Calculated properties

Task: estimate the DFT (LDA) result for a neutral O vacancy (site 2 of 3) in GeSi3O8 (Cmmm) (24-atom cell, from the pure elements) (remark: doubtful: it includes the strain energy of another functional's geometry).
Answer: ΔE_f 5.77 eV

Task: estimate the DFT-PBEsol result for the neutral Sn self-interstitial in AgSn2 (Fm-3m, #225) (24-atom cell, Ag-rich) (remark: doubtful: it includes the strain energy of another functional's geometry).
Answer: ΔE_f 0.39 eV

Task: estimate the DFT-PBEsol result for neutral Al on the vanadium site in V2AlO4 (I41/amd, #141) (28-atom cell, from the pure elements) (remark: doubtful: it includes the strain energy of another functional's geometry).
Answer: ΔE_f -1.26 eV

Task: estimate the DFT-PBEsol result for a neutral Te vacancy (site 2 of 2) in Ge2STe (Cm) (32-atom cell, from the pure elements).
Answer: ΔE_f 1.68 eV

Task: estimate the r²SCAN+rVV10 result for a neutral Ge vacancy (next to 1 Se and 2 Te) in Ge4SSeTe2 (Pm) (32-atom cell, from the pure elements) (remark: doubtful: it includes the strain energy of another functional's geometry).
Answer: ΔE_f 1.60 eV

Q: What does DFT-PBEsol give for neutral Ir on the Sc site in C15 ScIr2 (Fd-3m, #227) (24-atom cell, Ir-rich)?
A: The ΔE_f is 1.55 eV.

Task: estimate the PET-MAD-S 1.6 (machine-learned potential) result for neutral Al on the Sc site in C15 ScAl2 (Fd-3m, #227) (24-atom cell, Sc-rich).
Answer: ΔE_f 2.65 eV

Task: estimate the DFT-PBEsol result for a neutral Co vacancy in Co3NiSi8 (Pm-3m, #221) (24-atom cell, from the pure elements).
Answer: ΔE_f 2.94 eV

Q: What does rev-vdW-DF2 give for a neutral Nb vacancy (next to 6 Se) in Nb2W2S3Se5 (P3m1, #156) (36-atom cell, from the pure elements) (remark: doubtful: it includes the strain energy of another functional's geometry)?
A: The ΔE_f is 4.00 eV.

Q: What does SevenNet-0+D3(BJ) (machine-learned potential) give for a neutral Se vacancy (site 1 of 3) in nevskite (BiSe) (P-3m1) (36-atom cell, Bi-rich)?
A: The ΔE_f is 0.98 eV.

Q: What does PET-OMat-S (machine-learned potential) give for a neutral Zn vacancy in a sheet of ZnGeCl6 (32-atom cell, from the pure elements)?
A: The ΔE_f is 5.23 eV.

Task: estimate the PET-OMAD-S (machine-learned potential) result for a neutral Al vacancy (next to 4 Sb) in In3Al3AsSb5 (Pm) (24-atom cell, from the pure elements).
Answer: ΔE_f 2.09 eV

Q: What does rev-vdW-DF2 give for the neutral Sn self-interstitial in SnSb2Te4 (R-3m, #166) (28-atom cell, from the pure elements)?
A: The ΔE_f is 1.80 eV.

Q: What does r²SCAN+rVV10 give for a neutral O vacancy (site 2 of 2) in barium peroxide (BaO2) (Pnma, #62) (24-atom cell, O-rich)?
A: The ΔE_f is 0.79 eV.

Q: What does AM05 give for a neutral Sn-on-Te antisite in rock-salt SnTe (Fm-3m) (32-atom cell, Te-rich) (remark: doubtful: it includes the strain energy of another functional's geometry)?
A: The ΔE_f is 1.70 eV.

Task: estimate the DFT-PBE result for a neutral S vacancy in TaSTe (I-4m2, #119) (24-atom cell, from the pure elements).
Answer: ΔE_f 3.49 eV

Q: What does AM05 give for a neutral W vacancy (site 1 of 2) in W4MoN5 (P-6m2, #187) (40-atom cell, from the pure elements) (remark: doubtful: it includes the strain energy of another functional's geometry)?
A: The ΔE_f is -1.77 eV.

Task: estimate the DFT-r2SCAN result for a neutral Si vacancy (site 1 of 5) in W4GeSi7 (Amm2) (24-atom cell, from the pure elements) (remark: doubtful: it includes the strain energy of another functional's geometry).
Answer: ΔE_f 2.59 eV

Task: estimate the DFT-PBE result for the neutral Ni self-interstitial in nickel (Ni) (Fm-3m, #225) (27-atom cell, from the pure elements).
Answer: ΔE_f 5.58 eV

Task: estimate the DFT-PBEsol result for neutral Rh on the Ga site in Rh5Ga2As (Pbam, #55) (32-atom cell, from the pure elements).
Answer: ΔE_f 2.67 eV

Task: estimate the PET-OMat-S (machine-learned potential) result for a neutral In vacancy (next to 1 P and 3 Sb) in In4PSb3 (Pmm2, #25) (32-atom cell, from the pure elements).
Answer: ΔE_f 2.38 eV

Q: What does DFT-PBE give for a neutral In-on-Ga antisite (site 2 of 2) in InGa2AlO6 (R3) (40-atom cell, from the pure elements) (remark: doubtful: it includes the strain energy of another functional's geometry)?
A: The ΔE_f is 1.74 eV.

Q: What does DFT-r2SCAN give for a neutral Hf vacancy in Hf2Pd (I4/mmm, #139) (27-atom cell, Hf-rich)?
A: The ΔE_f is 3.59 eV.

Q: What does PET-OMat-S (machine-learned potential) give for the neutral Ti self-interstitial in NZP-type CaTi4P6O24 (35-atom cell, from the pure elements)?
A: The ΔE_f is -0.53 eV.